Calculated properties

| crystal | symmetry | system | method | remark | result |
|---|---|---|---|---|---|
| orthorhombic Ba2YC2O6F3 | Pbcn | point defect K(Ba) | r²SCAN with HSE06 band edges | further charges may be stable | zero phonon line (electron capture at charge 0) 5.75 eV; relaxation energy (electron capture at charge 0) 1.41 eV; mean phonon energy (electron capture at charge 0) 83 meV; classical barrier to nonradiative capture (electron capture at charge 0) 3.34 eV; emission peak if radiative (electron capture at charge 0) 4.34 eV; emission width at 300 K (electron capture at charge 0) 0.84 eV |
| In6TeO12 | R-3 | In vacancy | r²SCAN with HSE06 band edges | further charges may be stable | zero phonon line (hole capture at charge 0) 1.76 eV; relaxation energy (hole capture at charge 0) 1.44 eV |